{"compound": "HfRhCo₄", "space_group": "No. 216", "method": "PBEsol+DMFT", "largest paramagnetic-state d-shell local moment at long times [μ_B]": 0.683, "highest instantaneous on-site magnetic moment of the d electrons [μ_B]": 1.568, "quasiparticle mass renormalization": 1.967}
{"compound": "Zr₄In₂BO", "space_group": "No. 164", "method": "DFT (r2SCAN)", "basal-plane resistivity due to electron-phonon scattering at 300 K [micro-ohm cm]": 52.18, "300 K lattice-scattering resistivity along c [micro-ohm cm]": 191.8, "EPC constant λ": 1.057, "conduction-electron mean free path at 300 K [nm]": 3.720}